Formula  Case  Method  Remark  0 K thermochemical limit for the reaction [eV]
the gas-phase dissociative electron attachment e⁻ + SiCl3(OiPr) → SiCl3 + OiPr⁻  -  r2SCAN-D4//ωB97X-D3(BJ)  not checked against measurements  3.10
gas-phase dissociative electron attachment e⁻ + InMe2(OtBu) → InMe2 + OtBu⁻  -  PBE0-D3(BJ)//ωB97X-D3(BJ)  not checked against measurements  1.62
gas-phase dissociative electron attachment e⁻ + SiMe(OMe)2 → SiMe(OMe) + OCH3⁻  -  CCSD(T)//ωB97X-D3(BJ)  not checked against measurements  1.80
WCl4⁻ + F dissociation channel of electron attachment to an isolated WFCl4 molecule  -  r2SCAN-D4//ωB97X-D3(BJ)  not checked against measurements  2.53
Co(CO)3⁻ + Br dissociation channel of electron attachment to an isolated CoBr(CO)3 molecule  -  B2GP-PLYP-D3(BJ)//ωB97X-D3(BJ)  not checked against measurements; the double hybrid and the other functionals disagree; a ground state's spin is unsure  -1.73
the gas-phase dissociative electron attachment e⁻ + SeH(SiMe3) → SeH + SiMe3⁻  -  ωB97M-V//ωB97X-D3(BJ)  not checked against measurements  2.63
gas-phase ion-pair formation e⁻ + InHEt → InH⁻ + C2H5⁺ + e⁻  -  PBE0-D3(BJ)//ωB97X-D3(BJ)  not checked against measurements  8.71
process e⁻ + SeH(SiH3) → SeH + SiH3⁻ (dissociative attachment, gas phase)  -  ωB97M-V//ωB97X-D3(BJ)  not checked against measurements  1.76
electron-impact ion-pair formation from gas-phase ScCl3(PH3) giving ScCl2(PH3)⁺ and Cl⁻  -  ωB97M-V//ωB97X-D3(BJ)  not checked against measurements  7.95
gas-phase dissociative ionization e⁻ + ZnMe(NCO) → Zn(NCO)⁺ + CH3 + 2 e⁻  -  ωB97M-V//ωB97X-D3(BJ)  not checked against measurements  12.23
electron-impact ion-pair formation from gas-phase CH2FO giving HCOF⁺ and H⁻  parent molecule: fluoromethoxy radical  CCSD(T)//ωB97X-D3(BJ)  not checked against measurements  11.96
dissociative electron ionisation of an isolated RuF molecule (products: Ru, F⁺, 2 e⁻)  -  PBE0-D3(BJ)//ωB97X-D3(BJ)  not checked against measurements; includes a large, rough spin-orbit shift; an atom's spin-orbit lowering may be too small  21.63
gas-phase DEA channel Rh(CO)(NO) + e⁻ → Rh(CO)⁻ + NO  -  PBE0-D3(BJ)//ωB97X-D3(BJ)  not checked against measurements  1.12
electron-impact ion-pair formation from gas-phase AsH2(SH) giving AsH(SH)⁺ and H⁻  -  B2GP-PLYP-D3(BJ)//ωB97X-D3(BJ)  not checked against measurements  10.28
gas-phase electron-impact dissociative ionization e + NbI4 → NbI3⁺ + I + 2e  -  ωB97M-V//ωB97X-D3(BJ)  not checked against measurements; includes a large, rough spin-orbit shift  10.25
gas-phase dissociative electron attachment e⁻ + 1,4-C6H4(NH2)2 → C6H7N2⁻ (SMILES [NH]c1ccc(N)cc1) + H  parent molecule: 1,4-diaminobenzene  ωB97M-V//ωB97X-D3(BJ)  not checked against measurements  2.49
electron-impact ion-pair formation from gas-phase GeCl3(NSi2H6) giving GeCl2(NSi2H6)⁺ and Cl⁻  -  ωB97M-V//ωB97X-D3(BJ)  not checked against measurements  7.85
the gas-phase ion-pair formation e⁻ + SnHI → SnH⁺ + I⁻ + e⁻  -  r2SCAN-D4//ωB97X-D3(BJ)  not checked against measurements  7.20
dissociative electron capture by gaseous VS2 to give VS + S⁻  -  PBE0-D3(BJ)//ωB97X-D3(BJ)  not checked against measurements  1.76
gas-phase electron-impact dissociative ionization e + SF3Br → SF3⁺ + Br + 2e  -  ωB97M-V//ωB97X-D3(BJ)  not checked against measurements  10.01
gas-phase electron-impact dissociative ionization e + WHF5 → WHF4⁺ + F + 2e  -  ωB97M-V//ωB97X-D3(BJ)  not checked against measurements  13.27
gas-phase electron-impact dissociative ionization e + SiF2(SH) → SiF(SH)⁺ + F + 2e  -  B2GP-PLYP-D3(BJ)//ωB97X-D3(BJ)  not checked against measurements  13.92
electron-induced heterolytic cleavage CF3CHFCHF2 → CHF2CHCF3⁺ + F⁻ with isomerization of the cation in the gas phase  parent molecule: 1,1,1,2,3,3-hexafluoropropane  PBE0-D3(BJ)//ωB97X-D3(BJ)  not checked against measurements  10.40
gas-phase dissociative electron attachment e⁻ + SnH3(vinyl) → SnH2(vinyl)⁻ + H  -  CCSD(T)//ωB97X-D3(BJ)  not checked against measurements  1.29